{"formula": "GeO2", "sg": "P21/c", "case": "(001) surface", "xc": "r2SCAN meta-GGA", "ionization energy [eV]": 7.80}
{"formula": "ZrO2", "sg": "P4/nmm", "case": "(100) surface", "xc": "r2SCAN meta-GGA", "ionization energy [eV]": 7.27}